First-principles data

Compound & Space group & System & Functional & Result \\
\hline
trigonal LiI & P-3m1 & uniaxial strain ε = -1% along [1-100] & vdW-DF2 & lowest zone-center optical phonon frequency (negative if imaginary) 45.35 1/cm \\
rhombohedral Sc$_2$InAl$_2$N$_5$ & R-3m & (0001) plane strained biaxially by -3.6% & DFT (r2SCAN) & lowest zone-center optical phonon frequency (negative if imaginary) 108.6 1/cm; mean phonon thermal conductivity κ$_{ph}$ at a temperature of 300 K 21.61 W/(m·K); κ$_L$ perpendicular to c at 300 K 26.82 W/(m·K); c-axis phonon thermal conductivity κ$_{ph}$ at T = 300 K 11.21 W/(m·K); mean κ$_{lat}$ of the monoisotopic crystal at T = 300 K 21.64 W/(m·K) \\